Within LDA, Co6TaTi in P4/mmm (+4.5% biaxial strain in the (100) plane, other dimensions held) is found to have a net moment of 0.55 μB/atom.